When a 2D sheet of Zr2VWSe8 (+2.4% biaxial strain in its plane) is calculated with PBEsol (remark: not the ground state), the mean NN distance is 2.567 Å, the thickness t measured between outermost atomic centres is 3.245 Å, the shortest V nearest-neighbour distance is 2.537 Å and the longest V–neighbour distance in the first coordination sphere is 2.547 Å.

We ran PBEsol on BaPbSn2O6 (Pmm2) (remark: doubtful: it includes the strain energy of another functional's geometry) and found that its formation energy is -1.8 eV per atom.

When Pb3HgS4 (#166) (on the lattice of Pb3HgSe4) is calculated with PBE, the mean NN distance is 3.040 Å and the S-site bond length averaged over the 6 nearest neighbours is 3.058 Å.

When RuCoNi (P3m1) is calculated with MACE-MPA-0 (machine-learned potential), the G_Hill is 124.5 GPa, the Hill Young's modulus EH is 315.9 GPa, the C11 is 435.1 GPa, the C12 is 163.2 GPa, the C13 is 117.4 GPa and the C33 is 394.6 GPa.